{"formula": "HfTa2C3", "sg": "Immm, orthorhombic", "case": "(001) surface, 9.6 Å thick film", "xc": "r2SCAN+rVV10", "remark": "doubtful: it includes the strain energy of another functional's geometry", "E_surf [J/m^2]": 4.18}
{"formula": "D019 Ti3Sn", "case": "(0001) surface, 9.4 Å thick film", "xc": "PBEsol", "E_surf [J/m^2]": 1.73}
{"formula": "HfTiSi2", "sg": "Pmc21", "case": "(010) surface, 15.4 Å film", "xc": "SevenNet-0 (machine-learned potential)", "E_surf [J/m^2]": 2.12}
{"formula": "BiSi2NbO8", "sg": "I-4m2", "case": "(100) surface, 6.9 Å film", "xc": "PBE", "E_surf [J/m^2]": 0.40}
{"formula": "alpha-NiS", "sg": "P63/mmc", "case": "(11-20) surface, 5.1 Å film", "xc": "SevenNet-l3i5 (machine-learned potential)", "E_surf [J/m^2]": 0.28}
{"formula": "S-phase MgCuAl2", "case": "(001) surface, 7.1 Å thick film", "xc": "MACE-MPA-0 (machine-learned potential)", "E_surf [J/m^2]": 1.17}
{"formula": "Y2ScGaN4", "sg": "R3m", "case": "(11-20) surface, 8.2 Å film", "xc": "PBEsol", "E_surf [J/m^2]": 2.10}
{"formula": "ordered PbSe0.5S0.5", "sg": "P4/mmm, tetragonal", "case": "(110) surface, 6.1 Å thick film", "xc": "PBEsol", "remark": "doubtful: it includes the strain energy of another functional's geometry", "E_surf [J/m^2]": 0.17}
{"formula": "HfSiTe", "sg": "P4/nmm", "case": "(100) surface, 9.1 Å film", "xc": "RPBE", "remark": "doubtful: it includes the strain energy of another functional's geometry", "E_surf [J/m^2]": 1.31}
{"formula": "tr6-calcium digermanide", "case": "(11-20) surface, 6.0 Å thick film", "xc": "SevenNet-0 (machine-learned potential)", "E_surf [J/m^2]": 0.51}
{"formula": "CdScInO4", "sg": "R3m, rhombohedral", "case": "(11-20) surface, 7.0 Å thick film", "xc": "SevenNet-l3i5 (machine-learned potential)", "E_surf [J/m^2]": 0.88}
{"formula": "manganese metal", "sg": "Fm-3m, cubic", "case": "(111) surface, 6.1 Å thick film", "xc": "PBEsol", "remark": "doubtful: it includes the strain energy of another functional's geometry", "E_surf [J/m^2]": 3.10}